{"compound": "Pd2AuSn2", "space_group": "#164", "system": "Au-197 Mossbauer data", "method": "r2SCAN meta-GGA", "quadrupole splitting (Au) [mm/s]": 2.18, "field gradient Vzz (Au) [×10²¹ V/m²]": 20.5, "field gradient's asymmetry (Au)": 0.00}